First-principles data

Re3Ta2W2 (Cm) was studied in HSE06, where its density of states within about 0.4 eV of the Fermi level equals 0.436 states/eV per atom and its energy of mixing from Ta2W5 and Ta2Re5 in the C2/m structure equals -68.53 meV/atom.
A germanium substitutional on zinc (Ge_Zn) in tetragonal spinel O4V2Zn (site fraction 1/4) was studied in HSEsol (remark: not the ground state), where its density of states within about 0.4 eV of the Fermi level equals 0.014 states/eV per atom, its net spin moment of the cell equals 16 μB and its largest spin moment on one atom equals 1.647 μB.